{"compound": "Ba2AgPd3Zn4", "space_group": "C222", "method": "HSE", "density of states within about 0.4 eV of the Fermi level [states/eV per atom]": 0.364}
{"compound": "CoIrF6", "space_group": "R-3", "system": "neutral Co-on-Ir antisite, 32-atom cell", "method": "LDA", "density of states within about 0.4 eV of the Fermi level [states/eV per atom]": 0.901, "spin polarisation near the Fermi level [%]": -48.38, "net spin moment of the cell [μB]": 18.75, "largest spin moment on one atom [μB]": 2.814}